DFT results

We ran r²SCAN on MgZr3Pt2PdAl2 in Amm2 and found that its a-axis length is 3.653 angstrom, its b lattice parameter is 12.41 angstrom, its c is 7.197 angstrom, its mass per unit volume is 8.636 g/cm^3, its average nearest-neighbor distance is 2.679 angstrom and its minimum interatomic distance is 2.547 angstrom.
When a (110)-oriented ordered W1.5Mo0.5Cr surface in P4/mmm (film 6.5 angstroms in thickness) is calculated with HSE12+SOC, the vacuum work function is 4.92 eV.